First-principles data

formula & symmetry & system & method & remark & highest optical phonon frequency at Γ [cm⁻¹] \\
\hline
HgZn2CdSSe3 & Cm & +0.75% biaxial strain in the (001) plane & DFT-r2SCAN & without LO-TO splitting & 267 \\